Bi on the Te site in Br2Hg3Te2 (space group I2_13, no. 199) (1/8 substitution) was studied in DFT (PBEsol), where its unit-cell parameter a equals 9.689 angstrom, its mean dopant-site bond length (CN = 3) equals 2.789 angstrom and its change in average atomic volume equals 2.184 %.

RuIr3O8 (space group Cmmm) was studied in DFT (r2SCAN), where its unit-cell parameter a equals 6.361 angstrom, its b equals 6.368 angstrom and its c lattice constant equals 6.325 angstrom.

Within DFT (PBE), HfO4W (space group Cmmm, no. 65) is found to have a unit-cell parameter a of 6.819 angstrom, a b of 6.995 angstrom and a c lattice constant of 3.063 angstrom.

N5Sc3Y2 (space group C2/m, no. 12) was studied in DFT (PBEsol), where its unit-cell parameter a equals 10.86 angstrom, its b equals 3.282 angstrom, its c lattice constant equals 8.048 angstrom, its density equals 5.096 g/cm3, its mean distance to the closest neighbouring atom equals 2.247 angstrom and its conventional unit cell angle β equals 119.6 °.

Within DFT (PBEsol), Pt4GeSi3 (space group Pm) is found to have a unit-cell parameter a of 5.629 angstrom, a b of 3.623 angstrom and a c lattice constant of 5.972 angstrom.

Within DFT (PBE), Ge2Pt3SiTi3 (space group P3m1, no. 156) is found to have a unit-cell parameter a of 4.212 angstrom, a c lattice constant of 10.33 angstrom, a density of 9.442 g/cm3, a mean distance to the closest neighbouring atom of 2.562 angstrom and a shortest interatomic distance of 2.529 angstrom.

Measurements on Ge2Mn2Th (I4/mmm) find a = 4.045, c = 10.906 Å (ThCu2Si2 type, 77 K). Ge2Mn2Th (space group I4/mmm, no. 139) was studied in DFT (PBEsol), where its unit-cell parameter a equals 3.982 angstrom, its c lattice constant equals 10.69 angstrom, its density equals 9.549 g/cm3, its mean distance to the closest neighbouring atom equals 2.547 angstrom and its shortest interatomic distance equals 2.407 angstrom.

Si on the Ga site in Cu2GaInO4 (space group P-3m1, no. 164) (1/4 substitution) was studied in DFT (PBE), where its unit-cell parameter a equals 3.180 angstrom, its c lattice constant equals 11.70 angstrom, its mean dopant-site bond length (CN = 6) equals 1.885 angstrom and its change in average atomic volume equals -0.375 %.

A Ga substitutional in β-tin silicon (1/32 substitution) was studied in DFT (PBE), where its unit-cell parameter a equals 4.806 angstrom, its c lattice constant equals 2.683 angstrom, its mean dopant-site bond length (CN = 6) equals 2.645 angstrom and its change in average atomic volume equals 0.925 %.

N on the O site (site 4 of 4) in O6PbSrTi2 (space group Pmm2, no. 25) (doped with 16.7% nitrogen) was studied in DFT (PBE), where its unit-cell parameter a equals 3.755 angstrom, its b equals 7.672 angstrom, its c lattice constant equals 4.940 angstrom, its mean dopant-site bond length (CN = 2) equals 1.975 angstrom and its change in average atomic volume equals 2.391 %.

Sb on the Si site in ordered Ge0.75Si0.25 (space group P-6m2, no. 187) (doped with 12.5% antimony) was studied in DFT (r2SCAN), where its unit-cell parameter a equals 4.003 angstrom, its c lattice constant equals 13.02 angstrom, its mean dopant-site bond length (CN = 4) equals 2.630 angstrom and its change in average atomic volume equals 2.642 %.

InLiN4Ta2 (space group F222, no. 22) was studied in DFT (PBEsol), where its unit-cell parameter a equals 6.145 angstrom, its b equals 6.146 angstrom, its c lattice constant equals 8.903 angstrom, its density equals 10.66 g/cm3, its mean distance to the closest neighbouring atom equals 2.173 angstrom and its average nearest-neighbor distance around Ta (CN = 6) equals 2.182 angstrom.